[PET-MAD-S 1.6 (machine-learned potential)] gallium antimonide-I(110), d_slab = 4.3 Å: surface energy = 0.48 J/m²
[DFT (PBE)] rhombohedral K2AlBZrO6 (R3m) (remark: doubtful): hole mass (harmonic mean over directions) = 1.831 m_e
[DFT (r2SCAN)] Sc3InAl2Sb6 (P4mm), neutral Al vacancy (site 1 of 2), 48-atom cell: density of states within about 0.4 eV of the Fermi level = 0.394 states/eV per atom
[PET-OMat-S (machine-learned potential)] orthorhombic W3Ge2Si4(100) (Fmm2), d_slab = 9.2 Å: surface energy = 1.81 J/m²
[DFT (r2SCAN)] trigonal Hf2ZrTa3N6 (P3m1), point defect V_Hf (q = 0) (site 2 of 2), 48-atom supercell: density of states within about 0.4 eV of the Fermi level = 0.240 states/eV per atom
[DFT (PBEsol)] TiGeO4 (I41/a), (001) surface, 5.1 Å film (remark: doubtful: the cells may differ in a second way, such as a distortion that only some of them made, so their differences needn't come from the stated change): surface energy = 0.56 J/m²
[DFT (PBEsol)] cubic calcium fluoride (CaF2) (Fm-3m), (110) surface, d_slab = 9.4 Å (remark: doubtful: it includes the strain energy of another functional's geometry): surface energy = 0.64 J/m²; vs experimental value: CaF2 (Fm-3m): surface energy = 0.45 J/m² (experimental)
[PW91] rhombohedral silver indium telluride (AgInTe2) (R3m), (11-20) surface, d_slab = 9.2 Å (remark: doubtful: it includes the strain energy of another functional's geometry): surface energy = 0.15 J/m²
[hybrid DFT (HSE06)] monoclinic Sn2Ge3SeTe4(010) (Cm), d_slab = 8.5 Å (remark: doubtful: the k-mesh, or the interpolation on it, may be too coarse): electron affinity = 3.82 eV
[DFT (PBE)] La3YAl4O12 (Im-3m): formation energy = -3.24 eV per atom
[PBE0@PBE] vacancy-ordered double perovskite rubidium hexachloroplatinate(IV) (Fm-3m): calculated widest gap near the Fermi level = 4.024 eV, calculated gap between filled and empty levels = 4.024 eV
[DFT (PBE)] monoclinic Cd2Hg3Se2Te3(010) (Cm), d_slab = 4.6 Å: calculated smallest direct gap = 1.458 eV
[hybrid DFT (HSE06)] chalcostibite copper antimony disulfide(100), d_slab = 15.0 Å: ionization energy = 5.62 eV; vs experimental value: CuSbS2 (Pnma): ionisation energy = 4.98 eV (thermally treated, after in vacuo surface cleaning, residual Na and oxide, XPS)
[DFT (PBEsol)] monoclinic Al3In3SbAs4P (Cm): mean distance from In to its 4 nearest neighbours = 2.631 Å, mean distance from Al to its 4 nearest neighbours = 2.496 Å
[WC] LiCoF4 (P21/c), (010) surface, 9.6 Å film (remark: not the ground state): largest spin moment on one atom = 3.060 μB
[PET-MAD-S 1.6 (machine-learned potential)] YSc2In2N5 (R3m), Ti substituting for Y, 1 in 4: substitution energy = 0.20 eV
[rev-vdW-DF2] tetragonal TlSbO2 (P4mm), point defect Ge_Sb, biaxially strained by -2.25% in the ordered crystal's own (001) plane, 1 out of 8 (remark: doubtful): net spin moment of the cell = 0.199 μB, largest spin moment on one atom = 0.039 μB
[DFT (r2SCAN)] TiO2 (P3121), P substituting for O, 1 in 18: lattice constant a = 5.608 Å, lattice constant c = 6.072 Å, mean distance from the doped site to its 2 nearest neighbours = 2.414 Å, change in volume per atom = -6.244 %
[r²SCAN+SOC] NbWCN (P3m1) (remark: doubtful: it includes the strain energy of another functional's geometry): formation energy = -0.67 eV per atom
[DFT (PBEsol)] hexagonal NiFe (P-6m2): density of states within about 0.2 eV of the Fermi level = 0.931 states/eV per atom, mean Fermi velocity = 3.275 10⁵ m/s, spin polarisation near the Fermi level = -43.57 %, largest spin moment on one atom = 2.375 μB; vs experimental value: Fe0.5Ni0.5 (alloy, Fm-3m): ordered moment = 2.54 μB (single crystal, for Fe, 300 K, disordered, neutron scattering)
[optB86b-vdW] trigonal ZrTi(10-10) (P-3m1), d_slab = 7.9 Å: calculated band gap = 0.00 eV
[MACE-MPA-0 (machine-learned potential)] PtCu4 (Immm): volume = 12.8 Å³ per atom
[PBE0@PBE] TaPO5 (C2/c), As substituting for P, 1 in 4: calculated widest gap near the Fermi level = 6.303 eV, calculated gap between filled and empty levels = 6.303 eV
[DFT (PBEsol)] trigonal MgZnTe2 (P3m1), point defect V_Zn (q = 0), 36-atom supercell: mean outward shift of the defect site's first shell of neighbours = -0.105 Å, largest shift of a host atom = 0.375 Å